{"compound": "CaIr2B2", "space_group": "Fddd", "system": "(010) surface, 6.9 Å film", "method": "r2SCAN meta-GGA", "electronic DOS in a window of about ±0.2 eV centered on the Fermi energy [states/eV per atom]": 0.378}
{"compound": "(010) orthorhombic HfZrN2 surface", "space_group": "No. 59", "system": "slab thickness = 9.0 Å", "method": "r2SCAN meta-GGA", "remark": "doubtful", "electronic DOS in a window of about ±0.2 eV centered on the Fermi energy [states/eV per atom]": 0.341}
{"compound": "(010) orthorhombic WMoGe2Si2 surface", "space_group": "No. 38", "system": "slab thickness = 4.6 Å", "method": "r2SCAN meta-GGA", "remark": "doubtful", "electronic DOS in a window of about ±0.2 eV centered on the Fermi energy [states/eV per atom]": 0.572}
{"compound": "(110) cubic CaYAuSn surface", "space_group": "No. 216", "system": "slab thickness = 12.9 Å", "method": "r2SCAN+SOC", "electronic DOS in a window of about ±0.2 eV centered on the Fermi energy [states/eV per atom]": 0.336}